Computed values

With r2SCAN on HSE06 geometries, we obtain for a Mn-on-Si substitution in 3C-silicon carbide (3C polytype, charge +1, spin 1, about Td symmetry, nucleus: C with 3 Si at 1.91 Å and 1 Mn at 1.92 Å, 1.92 Å from the atom with the most spin, mean of 4 alike) (remark: may be spin-contaminated; in a test radical the isotropic part was over 25% off the all-electron value) an isotropic HFCC for ¹³C of -20.3 MHz and a b(¹³C) (where A∥ = a + 2b) of -3.03 MHz. With HSE, we obtain for Be on C's site next to N on C's site in C [Fd-3m] (charge +1, spin 1, about C3v symmetry, nucleus: C with 3 C at 1.49 to 1.51 Å and 1 Be at 1.71 Å, with the most spin, mean of 3 alike) an isotropic HFCC for ¹³C of 27.8 MHz, a b(¹³C) (where A∥ = a + 2b) of 16.8 MHz, a N↑ − N↓ in the atom's Voronoi cell of 0.271 electrons, a N_s↑ − N_s↓ in the atom's PAW sphere of 0.013 electrons and a N_p↑ − N_p↓ in the atom's PAW sphere of 0.184 electrons.